Crystal	Symmetry	Theory	Result
FeCo2ZnC	No. 12	DFT-r2SCAN	plasma frequency ωp 2.29 eV; Fermi velocity vF (rms) 2.63 ×10⁵ m/s; ρ0λ product 26.4 ×10⁻¹⁶ Ω m²; lowest free-carrier plasma energy 1.95 eV; ωp,max 2.55 eV; product of resistivity and electron mean free path along the most favourable axis 20.8 ×10⁻¹⁶ Ω m²
TaWO6	No. 225	DFT-r2SCAN	computed E_CBM − E_VBM in the gapped spin channel 2.35 eV
PuTiO3Cl	C2/m	DFT-r2SCAN	magnitude of ms(Pu) with SOC 4.09 Bohr magnetons; total spin magnetic moment with spin-orbit coupling 4.85 μB per formula unit
La2Ir3Si	No. 166	DFT-r2SCAN	L* 78; a* value 3; CIE b* 0.00; C*ab 3
RhPt12Sn3	No. 123	DFT-r2SCAN	Rh 4d partial density of states at the Fermi level per eV per Rh atom 1.90; Pt 5d partial density of states at the Fermi level per eV per Pt atom 0.72; Sn 5s partial density of states at the Fermi level per eV per Sn atom 0.074; Sn 5p partial density of states at the Fermi level per eV per Sn atom 0.13
Rb2Pd3S4	Fmmm	DFT-r2SCAN	B/G 2.47; speed of sound (longitudinal) 2.99 km s⁻¹; transverse sound velocity 1.53 km s⁻¹; average speed of sound 1.71 km s⁻¹; characteristic Debye temperature Θ 174 K; amorphous limit of the lattice thermal conductivity 0.39 W/(m K)
MnVSb2O8	No. 65	r²SCAN+U	number of 5p electrons per antimony atom in filled states 1.0; band center ε_5p − E_VBM of occupied Sb states -6.41 eV; number of 2p electrons per oxygen atom in filled states 5.1; band center ε_2p − E_VBM of occupied O states -4.25 eV
IrZnGa4	No. 140	DFT-r2SCAN	absorptive part ε2 of the interband dielectric function averaged from 800 to 2500 nm 44